ordered Ta0.5Nb0.5O2 (space group P21/c) | PBEsol | unit-cell edge length a 5.713 angstrom | cell parameter along the b axis 4.927 angstrom | c-axis lattice parameter 5.712 angstrom | theoretical density 8.012 g/cm3 | mean nearest-neighbour distance 2.011 angstrom | angle between the a and c axes of the conventional cell 119.4 deg
ordered TiW0.5Mo0.5C2 (space group C2/m), (001)-plane biaxial strain: +1% | r²SCAN | unit-cell edge length a 10.34 angstrom | cell parameter along the b axis 3.090 angstrom | c-axis lattice parameter 5.276 angstrom | theoretical density 8.476 g/cm3 | mean nearest-neighbour distance 2.163 angstrom | shortest Ti–neighbor distance in the first coordination shell 2.156 angstrom
MgSn2ZnO4 (space group Imm2), at 3 GPa | r2SCAN+rVV10 | unit-cell edge length a 5.405 angstrom | cell parameter along the b axis 5.511 angstrom | c-axis lattice parameter 8.177 angstrom | theoretical density 5.333 g/cm3 | mean nearest-neighbour distance 2.036 angstrom | mean distance d_avg of the 4 nearest atoms from the Mg site 1.984 angstrom
Sc2AlN3 (space group C2/m) | LDA | unit-cell edge length a 10.13 angstrom | cell parameter along the b axis 3.059 angstrom | c-axis lattice parameter 8.625 angstrom | theoretical density 4.368 g/cm3 | mean nearest-neighbour distance 2.104 angstrom | angle between the a and c axes of the conventional cell 115.3 deg